At the ωB97X-D3(BJ) level, gaseous Y(NCO)3⁺ (doublet, cation of: tris(isocyanato)yttrium) shows a Hirshfeld charge on Y of 1.30 e, a least positive Hirshfeld charge on one isocyanato ligand of -0.26 e, a most positive Hirshfeld charge on one isocyanato ligand of -0.02 e, a net Hirshfeld spin population at the Y site of -0.01, a lowest Hirshfeld spin population on one isocyanato ligand of 0.00 and a highest Hirshfeld spin population on one isocyanato ligand of 0.50.

According to ωB97X-D3(BJ), gaseous YCp2(SH)⁺ (doublet, cation of: bis(cyclopentadienyl)(sulfanyl)yttrium) has a Hirshfeld charge on Y of 0.66 e, a least positive Hirshfeld charge on one cyclopentadienyl ligand of 0.04 e, a most positive Hirshfeld charge on one cyclopentadienyl ligand of 0.19 e, a q_Hirshfeld(SH) of 0.11 e, a net Hirshfeld spin population at the Y site of 0.01 and a lowest Hirshfeld spin population on one cyclopentadienyl ligand of 0.02.